With PBE+D3(BJ), we obtain for an ultrathin sheet of ε-GaTe (number of layers: 1) an ionization energy of 5.33 eV. When GaTe (C2/m) is measured, the ionisation energy is 4.95 eV.
Calculations on the (010) TiMo2S4 surface (C2/m) (film 4.7 angstroms in thickness) with r²SCAN yield an average nearest-neighbor distance of 2.339 Å, a distance between the top and bottom atomic planes of the slab of 3.975 Å and a min. internuclear distance of 2.194 Å.
Calculations on a film, in (010) orientation, of PbCO3 (≈8 Å thick, O → Se substitution at the outermost O sites) with GGA-PBEsol yield a calculated Eg (direct) of 1.756 eV.
Calculations on nitrogen on the oxygen site in HfOTe (P3m1) (doped with 25% nitrogen) with AM05 yield a D(E) averaged from about 0.4 eV below to about 0.4 eV above EF of 0.140 states/eV per atom.